Calculated properties

Formula & Symmetry & System & Method & Density of states within about 0.4 eV of the Fermi level [states/eV per atom] \\
\hline
monoclinic Bi2 Sb3 Te1 Y6 & C2/m, #12 & neutral Sb$_{\mathrm{i}}$ defect, 36-atom host supercell & HSE06 & 0.206 \\
hexagonal Au1 In1 Nb1 & P6$_{3}$/mmc, #194 & - & r²SCAN & 0.826 \\